Calculated properties

Crystal  Symmetry  Case  Functional  Remark  Cd–host binding energy for a single guest atom [eV]
AgIn$_3$P$_2$Te$_2$  P$\bar{4}$m2  interstitial Cd atom  r2SCAN+rVV10  with one Ag atom pushed out of its site, may include the filling of a band, with the framework broken  -1.55